Simulation summary

1. bare RuAl(110), ordered monolayer of the phosphonic acid C12H11O3P (R-PO(OH)2 → RPO3H* + ½ H2, R = biphenyl-4-yl), 3.99 molecules per nm², 2 per cell: rev-vdW-DF2 (remark: this kind of calculation missed its lab check; r2SCAN+rVV10's magnetism here may be an artefact; such tilts were far too large) mean θ_tilt (tail axis to surface normal) 14 degrees